DFT results

Within harmonic transition-state theory on optB88-vdW//rev-vdW-DF2, the reaction Ru(EtCp)(dmpd)* → Ru(EtCp)* + dmpd* on Ru(0001) precovered with 0.6 (EtCp) per nm² (1.59 nm² cell, dmpd: 2,4-dimethylpentadienyl) (remark: the same calculation in rev-vdW-DF2 missed its lab check on clean surfaces' barriers; only an estimate, as no saddle converged; may be too fast, as any rise to the separated fragments isn't counted) is found to have a log10 k_f(200 °C) in s⁻¹ of 6.4, a log10 k_f(300 °C) in s⁻¹ of 7.9 and a log10 k_f(400 °C) in s⁻¹ of 9.0.
the reaction Ir(EtCp)(cod)* → Ir(cyclo[CCH2CH2CHCHCH2CH2CH])(EtCp)* + H* on Ir(111) precovered with 3.7 NH per nm² (1.61 nm² cell, cod: 1,5-cyclooctadiene) was studied in harmonic transition-state theory on RPBE//rev-vdW-DF2 (remark: the search may have missed a lower arrangement of the layer; may be too fast, as any rise to the separated fragments isn't counted; the reactant is unbound in this method, so this means little), where its log10 k_f(200 °C) in s⁻¹ equals 0.3, its log10 k_f(300 °C) in s⁻¹ equals 2.5 and its log10 k_f(400 °C) in s⁻¹ equals 4.1.
the surface reaction HI* → H* + I* on the Si-terminated MnP-type RhSi(011) surface (axes b < a < c) was studied in harmonic transition-state theory on optB88-vdW//rev-vdW-DF2 (remark: the same calculation in rev-vdW-DF2 missed its lab check on barriers; the saddle is mainly another motion than the bond's breaking), where its log10 k_f(200 °C) in s⁻¹ equals 11.1, its log10 k_f(300 °C) in s⁻¹ equals 11.5, its log10 k_f(400 °C) in s⁻¹ equals 11.7, its common logarithm of the rate constant of the back reaction in s⁻¹ per site, at 300 °C and unit coverages equals 1.2 and its log10 of the reactive sticking probability at 300 °C equals -0.1.
the reaction ring-C6* → chain-C6* on Rh(211) (chain-C6: a chain of bare carbon atoms, ring-C6: a ring of bare carbon atoms) was studied in harmonic transition-state theory on RPBE//rev-vdW-DF2, where its log10 k_f(200 °C) in s⁻¹ equals 6.5, its log10 k_f(300 °C) in s⁻¹ equals 7.7, its log10 k_f(400 °C) in s⁻¹ equals 8.6 and its log10 k_b(300 °C) in s⁻¹, backward reaction equals -3.8.